First-principles data

With r2SCAN ΔSCF on r2SCAN+rVV10 geometries, we obtain for a surface Hf atom (bonded to 6 O, and to O of the adsorbate; 1.9 Å below the adsorbate-free surface's top heavy atom) beside reacted HCOOH (split into CHO2 (on Hf) and H (on O)) on hydroxylated monoclinic HfO2(-111), with 2.3 terminal OH, 2.3 bridging OH and 2.3 H2O per nm² (coverage 0.76 per nm²) (remark: its lab check passed, but had no case like this; other products may be lower; less sure for a transition metal in a compound) a core-level Hf 4f7/2 binding-energy shift (relative to the substrate's own line) of 0.24 eV, an initial-state part of the Hf 4f7/2 shift (relative to the substrate's own line) of 0.08 eV and a final-state (screening) part of the Hf 4f7/2 shift (relative to the substrate's own line) of 0.16 eV.
With HSE06-D3(BJ)//r2SCAN+rVV10, we obtain for the reaction AlCl2* + F* → Al vacancy + AlFCl2(g) at a top Al atom (originally bonded to 5 F) on five-coordinate site of α-AlF$_3$(01$\bar{1}$2) (A = 1.92 nm² per surface cell) (remark: not checked against measurements; a state may be metastable) a desorption energy of the etch product of 4.20 eV.
With r2SCAN on r2SCAN+rVV10 geometries, we obtain for reacted Sn(NMe2)4 (split into C6H19N3Sn (with H from the slab, on Si) and C2H6N (on Si)) on Si(100)-(2×1) slab with one OH at the same end of every dimer in a row and one H at the opposite end (adsorbed at a surface density of 0.85 × 10¹⁴ per cm²) (remark: other products may be lower) a shift of the vacuum level by the adsorbate (relative to the adsorbate-free surface) of -0.87 eV.
Calculations on the reaction Hf(NMe2)4 → Hf(NMe2)3* + NMe2* (dissociative adsorption) on adsorbate-free GaN(10$\bar{1}$0) (lateral cell area of 0.99 nm²) with HSE06-D3(BJ)//r2SCAN+rVV10 (remark: not checked against measurements) yield an adsorption energy before reaction (negative if bound) of -4.99 eV and a reaction energy (from the separated reactants to the product, at the best site found) of -5.07 eV.
Calculations on Mg$_4$Ir$_7$As$_6$ [Im$\bar{3}$m] (structure optimized with r2SCAN) with r2SCAN + Boltzmann transport with a constant mean free path (remark: this method missed its lab check) yield an ordinary weak-field Hall coefficient at 295 K (negative if electron-like) of 5.41 ×10⁻¹⁰ m³/C.
Calculations on interstitial Au in beta-Si3N4 [P63/m] (charge -2, spin 1/2, about Cs symmetry, nucleus: N with 3 Si at 1.69 to 1.82 Å, 1.82 Å from the atom with the most spin, mean of 2 alike) with r2SCAN on HSE06 geometries (remark: this charge is never the stable one) yield a quadrupole coupling eQVzz/h of ¹⁴N of -2.11 MHz and a net spin on the atom (in its Voronoi cell) of 0.048 electrons.
With transition-state theory with Eckart tunneling on ωB97M-V//ωB97X-D3(BJ), we obtain for the gas-phase silylation Ni(CH2CHCH2)Cp + Si2H6 → Ni(SiH3)Cp + SiH3CH2CHCH2 (remark: not checked against measurements; needs a change of spin, so may be far slower) a log10 of the reaction probability per collision (100 °C, singlet path, high-pressure limit) of -12.4, a log10 of the reaction probability per collision (200 °C, singlet path, high-pressure limit) of -10.9, a log10 of the reaction probability per collision (300 °C, singlet path, high-pressure limit) of -10.0 and a log10 of the reaction probability per collision (400 °C, singlet path, high-pressure limit) of -9.2.
Calculations on a Br atom (in Br3Ti; bonded to Ti, and to Ru of the surface; one of 3 alike) of reacted TiBr4 (split into Br3Ti (on Al and Ru) and Br (on Ru)) on clean (110) surface of RuAl (adsorbed at a surface density of 1.00 × 10¹⁴ per cm²) with r2SCAN ΔSCF on r2SCAN+rVV10 geometries (remark: its lab check passed, but had no case like this; other products may be lower) yield a core-level Br 3d5/2 binding energy (from the Fermi level, calibrated to one measured line) of 69.10 eV.